Computed values

| compound | symmetry | system | method | remark | result | experiment |
|---|---|---|---|---|---|---|
| ordered Ta0.6Nb0.4C | C2/m | neutral vacant C site (Vac_{C}) (site 2 of 3), 30-atom cell | GGA-PBEsol | - | average displacement of first-nearest-neighbor atoms away from the defect site 0.080 Å; max. displacement of host atoms 0.092 Å | - |
| C14 ScRu2 | - | substitutional Ti on the Sc site (Ti_{Sc}), 25% Ti | r²SCAN | - | lattice parameter a 5.075 Å; cell parameter along the c axis 8.569 Å; mean dopant–neighbour distance over the 16 closest atoms 3.030 Å; relative change in volume per atom -1.672 % | - |
| fcc Au | - | - | GGA-PBE | - | density of electronic states g(E) within roughly 0.4 eV on either side of the Fermi level 0.318 states/eV per atom; ħω_p (directional average) 8.964 eV; mean ρ0 × λ over crystal directions 8.373 10⁻¹⁶ Ω m² | plasma energy 8.6 eV (Drude model) |
| WAlN2 | P3m1 | - | vdW-DF-C09 | - | density of electronic states g(E) within roughly 0.2 eV on either side of the Fermi level 0.686 states/eV per atom; Fermi velocity averaged over the Fermi surface 2.390 10⁵ m/s | - |
| AlGa | P4/mmm | - | rVV10 | - | density of electronic states g(E) within roughly 0.4 eV on either side of the Fermi level 0.377 states/eV per atom | - |
| Ti2AlN MAX phase | - | neutral antisite N on the Al sublattice (N_{Al}), 32-atom cell, from the pure elements | DFT-LDA | doubtful: it includes the strain energy of another functional's geometry | formation energy 1.18 eV | - |
| manganese palladium telluride MnPdTe2 | P-3m1 | - | MACE-MPA-0 (machine-learned potential) | - | lowest Γ-point phonon frequency excluding acoustic modes (imaginary reported as negative) 44.75 1/cm | - |
| ordered In0.4Ga0.2Al0.4As | R3m | (11-20) surface plane, 4.1 Å film | GGA-PBEsol | - | E_vac − E_VBM 5.36 eV | - |